[r2SCAN+rVV10] Cs₃Sr₂PaS₆ (#12), 300 K: κ_lat (a axis) = 2.0 W m⁻¹ K⁻¹, κL,b = 1.7 W m⁻¹ K⁻¹, lattice thermal conductivity along the c axis = 1.7 W m⁻¹ K⁻¹
[r2SCAN+rVV10] nickel thiophosphate (NiPS₃) (#12), 300 K: κ_lat (a axis) = 14 W m⁻¹ K⁻¹, κL,b = 12 W m⁻¹ K⁻¹, lattice thermal conductivity along the c axis = 3.2 W m⁻¹ K⁻¹
[r2SCAN] CaScIrO₆ (#163), 600 K: κ_lat (a axis) = 2.7 W m⁻¹ K⁻¹, κL,b = 2.7 W m⁻¹ K⁻¹, lattice thermal conductivity along the c axis = 1.6 W m⁻¹ K⁻¹
[r2SCAN] OsSb2 (Pnnm), at 600 K: phonon thermal conductivity = 12 W m⁻¹ K⁻¹, isotopically pure lattice thermal conductivity = 12 W m⁻¹ K⁻¹, lattice thermal conductivity at a grain size of 100 nm = 8.0 W m⁻¹ K⁻¹, lattice thermal diffusivity = 6.4 mm²/s, isochoric heat capacity Cv = 1.89 MJ/(m³ K), heat-capacity-weighted anharmonic linewidth (% of frequency) = 0.58